Task: estimate the r²SCAN result for a neutral Ta-site vacancy in Ta-Mn-Pt compound TaMnPt2 [P4/mmm, no. 123] (32-atom simulation cell).
Answer: density of states within about 0.4 eV of the Fermi level 0.397 states/eV per atom, spin polarisation near the Fermi level -62.29 %, net spin moment of the cell 20.32 μB and largest spin moment on one atom 3.676 μB

Task: estimate the LDA result for nickel indium telluride (Ni5InTe) [P4/mmm, no. 123].
Answer: density of states within about 0.4 eV of the Fermi level 0.643 states/eV per atom

Q: What does HSE06 give for the Mg-Ag-Sn compound MgAgSn [I4/mmm, no. 139]?
A: The density of states within about 0.4 eV of the Fermi level is 0.321 states/eV per atom.

Q: What does rVV10 give for a neutral S-site vacancy (next to 2 Ti and 1 W) in tungsten titanium molybdenum sulfide (W2TiMoS8) [Pmm2, no. 25] (24-atom simulation cell) (remark: doubtful: the average over energy may be far from the value at the Fermi level itself, and can even change the other way)?
A: The density of states within about 0.4 eV of the Fermi level is 0.195 states/eV per atom.

Q: What does PBEsol give for Se substituting for N in TaMoN [P4/nmm] (12.5% Se)?
A: The density of states within about 0.4 eV of the Fermi level is 0.290 states/eV per atom.

Q: What does LDA give for Mo5B2P [Fmmm, no. 69]?
A: The density of states within about 0.4 eV of the Fermi level is 0.655 states/eV per atom.

Task: estimate the PBEsol result for Ta4W3Mo [Pmmm].
Answer: density of states within about 0.4 eV of the Fermi level 0.762 states/eV per atom

Task: estimate the HSE12s result for HfCoGe [P-62c].
Answer: density of states within about 0.4 eV of the Fermi level 0.248 states/eV per atom

Q: What does mBEEF give for a substitutional Tl impurity at the Ga site (4-fold site) in Sr-Ni-Ga-Sn compound Sr2Ni4Ga3Sn [C222, no. 21] (1 in every 9 substituted)?
A: The density of states within about 0.4 eV of the Fermi level is 0.546 states/eV per atom.

Task: estimate the r²SCAN+SOC result for a substitutional Sc impurity at the Zr site in Zr-Pt-Ga compound ZrPtGa [P-62c, no. 190] (1 in every 12 substituted).
Answer: density of states within about 0.4 eV of the Fermi level 0.357 states/eV per atom

Task: estimate the r²SCAN+D3(BJ) result for Ti2CF2 MXene.
Answer: density of states within about 0.4 eV of the Fermi level 0.319 states/eV per atom

Task: estimate the SOGGA result for B1 InP.
Answer: density of states within about 0.4 eV of the Fermi level 0.492 states/eV per atom

Task: estimate the HSE06 result for a neutral Mo-site vacancy in tungsten molybdenum chromium carbide (WMoCrC3) [P3m1, no. 156] (24-atom simulation cell) (remark: doubtful: the average over energy may be far from the value at the Fermi level itself, and can even change the other way).
Answer: density of states within about 0.4 eV of the Fermi level 0.196 states/eV per atom

Q: What does LDA give for a substitutional Pb impurity at the Sn site in Ru-Cu-Sn compound RuCuSn4 [Fmmm, no. 69] (1 in every 16 substituted)?
A: The density of states within about 0.4 eV of the Fermi level is 0.394 states/eV per atom.

Q: What does MS0 give for Pt substituting for Ir in IrGe4 [P3121] (1 in 6)?
A: The density of states within about 0.4 eV of the Fermi level is 0.215 states/eV per atom.

Task: estimate the LDA result for the Sc-Co-Ga compound Sc2Co3Ga [P6_3/mmc, no. 194].
Answer: density of states within about 0.4 eV of the Fermi level 1.226 states/eV per atom

Task: estimate the HSE06 result for the Ca-Mg-La-Pt compound CaMg3La2Pt4 [C222, no. 21].
Answer: density of states within about 0.4 eV of the Fermi level 0.434 states/eV per atom

Q: What does r²SCAN give for V substituting for Ta (14-fold site) in Ta6MnAl6 [R-3m] (1 in 24) (remark: not the ground state)?
A: The density of states within about 0.4 eV of the Fermi level is 0.543 states/eV per atom, the spin polarisation near the Fermi level is -21.25 %, the net spin moment of the cell is 11.7 μB and the largest spin moment on one atom is 3.082 μB.

Task: estimate the MS-B86bl result for ruthenium germanide (Ru3Ge) [P6_3/mmc, no. 194] (remark: doubtful: the average over energy may be far from the value at the Fermi level itself, and can even change the other way).
Answer: density of states within about 0.4 eV of the Fermi level 1.270 states/eV per atom

Task: estimate the r²SCAN result for neutral vanadium on the La site in lanthanum vanadium oxide (LaVO3) [R-3c, no. 167] (30-atom simulation cell) (remark: not the ground state).
Answer: density of states within about 0.4 eV of the Fermi level 0.428 states/eV per atom, spin polarisation near the Fermi level 99.99 %, net spin moment of the cell 14 μB and largest spin moment on one atom 2.148 μB

Task: estimate the HISS result for a substitutional I impurity at the Se site in Sb3Se2 [R-3m, no. 166] (1 in every 14 substituted).
Answer: density of states within about 0.4 eV of the Fermi level 0.381 states/eV per atom

Q: What does HSE06 give for hafnium zinc cobalt nitride (Hf6Zn5CoN2) [Ima2, no. 46] (middle impurity pair) (remark: doubtful: the average over energy may be far from the value at the Fermi level itself, and can even change the other way)?
A: The density of states within about 0.4 eV of the Fermi level is 0.429 states/eV per atom.

Q: What does rVV10 give for tantalum niobium molybdenum selenide (Ta2Nb2MoSe10) [R3m, no. 160]?
A: The density of states within about 0.4 eV of the Fermi level is 0.602 states/eV per atom.

Q: What does PBEsol give for Li substituting for Al in V3Al [Pm-3n] (1 in 8)?
A: The density of states within about 0.4 eV of the Fermi level is 1.464 states/eV per atom, the net spin moment of the cell is 0.000 μB and the largest spin moment on one atom is 0.000 μB.